We ran r2SCAN on an In atom (bonded to 5 O at 2.09 to 2.38 Å) in indium zinc oxide (amorphous, 1 In per 1 Zn) (undefected host, quenched structure no. 7) (remark: such values missed their lab check, which had only other elements; a learned potential made the glass) and found that its ¹¹⁵In quadrupole coupling C_Q (eQV_zz/h) is -194 MHz and its EFG tensor asymmetry is 0.70. When an In atom (bonded to 5 O; 3.59 Å from the defect) at an O vacancy holding one H (charge -1; as H on metal; the missing O was bonded to 2 In and 2 Zn; nearest metals Zn at 1.7 Å, In at 1.9 Å, Zn at 2.2 Å, In at 2.4 Å and Zn at 3.3 Å) in amorphous InGaZnO_x (In/Ga/Zn molar ratio 3/1/1) is calculated with r2SCAN (remark: such values missed their lab check, which had only other elements; a learned potential made the glass; it may ionize in a larger cell; metals trap two of the electrons, and in HSE06 such forms are almost never as stable as charge +1), the ¹¹⁵In quadrupole coupling C_Q (eQV_zz/h) is 138 MHz and the EFG tensor asymmetry is 0.53. We ran HSE06 on r²SCAN geometries on an In atom (bonded to 4 O at 2.04 to 2.10 Å) in amorphous In-Ga-Zn oxide (In:Ga:Zn = 2:1:2) (defect-free, quenched sample 5) (remark: such values missed their lab check, which had only other elements; a learned potential made the glass; the sign means little, as η is near 1) and found that its ¹¹⁵In quadrupole coupling C_Q (eQV_zz/h) is -165 MHz. We ran LAK on r²SCAN geometries on an In atom (with a share of the trapped electrons; neighbours O at 2.15, 2.18 and 2.33 Å; nearest metal In at 3.02 Å; 4.11 Å from the defect) at an O vacancy holding one H (charge -1; as H on metal; the missing O was bonded to 1 In, 1 Ga and 2 Zn; nearest metals Ga at 1.8 Å, Zn at 2.1 Å, In at 2.4 Å, Zn at 2.7 Å and Ga at 3.2 Å) in amorphous In-Ga-Zn oxide (In:Ga:Zn = 3:2:1) (remark: such values missed their lab check, which had only other elements; a learned potential made the glass; it may ionize in a larger cell; metals trap two of the electrons, and in HSE06 such forms are almost never as stable as charge +1; the sign means little, as η is near 1) and found that its ¹¹⁵In quadrupole coupling C_Q (eQV_zz/h) is 221 MHz and its EFG tensor asymmetry is 0.90. We ran r2SCAN on an In atom (bonded to 5 O at 2.05 to 2.26 Å) in amorphous InGaZnO_x (In/Ga/Zn molar ratio 4/1/1) (undefected host, quenched structure no. 7) (remark: such values missed their lab check, which had only other elements; a learned potential made the glass) and found that its ¹¹⁵In quadrupole coupling C_Q (eQV_zz/h) is -184 MHz and its EFG tensor asymmetry is 0.61. We ran HSE06 on r²SCAN geometries on an In atom (bonded to 5 O; 2.65 Å from the defect) at an O vacancy with one H 2.8 Å away (charge -1; as H on metal; the missing O was bonded to 2 Ga and 2 Zn; the metals nearest to the vacant site are Ga at 1.5 Å, Ga at 1.6 Å, Zn at 2.5 Å, Zn at 2.8 Å and Ga at 3.6 Å) in amorphous InGaZnO4 of low density (5.24 g/cm³) (remark: such values missed their lab check, which had only other elements; a learned potential made the glass; metals trap two of the electrons, and in HSE06 such forms are almost never as stable as charge +1) and found that its ¹¹⁵In quadrupole coupling C_Q (eQV_zz/h) is 235 MHz. We ran HSE06 on r²SCAN geometries on an In atom (with a share of the trapped electrons; neighbours O at 2.18, 2.19, 2.20 and 2.46 Å; nearest metal Zn at 2.54 Å; 3.93 Å from the defect) at interstitial H (charge -1; as a hydroxyl; nearest metals Zn at 2.3 Å, Zn at 2.5 Å, In at 2.6 Å, In at 2.6 Å and In at 2.8 Å) in indium zinc oxide (amorphous, 1 In per 2 Zn) (remark: such values missed their lab check, which had only other elements; a learned potential made the glass; it may ionize in a larger cell; metals trap two of the electrons, and in HSE06 such forms are almost never as stable as charge +1; includes a lasting rearrangement of the glass) and found that its ¹¹⁵In quadrupole coupling C_Q (eQV_zz/h) is -286 MHz and its EFG tensor asymmetry is 0.21. We ran r2SCAN on an In atom (bonded to 5 O; 3.15 Å from the defect) at interstitial H (charge -1; as a hydroxyl; nearest metals Ga at 2.6 Å, In at 2.6 Å, In at 2.6 Å, Ga at 3.1 Å and In at 3.2 Å) in amorphous In-Ga oxide (In:Ga = 1:1) (remark: such values missed their lab check, which had only other elements; a learned potential made the glass; it may ionize in a larger cell; metals trap two of the electrons, and in HSE06 such forms are almost never as stable as charge +1; includes a lasting rearrangement of the glass) and found that its ¹¹⁵In quadrupole coupling C_Q (eQV_zz/h) is 224 MHz and its EFG tensor asymmetry is 0.85.